Simulation summary

At the level of a mean-field microkinetic model on r²SCAN+rVV10//rev-vdW-DF2 (worse than guessing on published processes), ABC-type thermal ALD of Rh on Rh(100) with Rh(EtCp)(chd) (A), O<sub>2</sub> (B) and H<sub>2</sub> (C) (doses: 10 Pa for 2 s then 100 Pa for 10 s then 100 Pa for 10 s, with 5 s purges, chd: 1,3-cyclohexadiene) (remark: this model missed its lab check; the model has no sink for the precursor's carbon, so any that stays limits growth; saturation is unsure, as dense layers rebuild the surface) shows a minimum ALD-window substrate temperature (50–400 °C scanned) of 200 °C.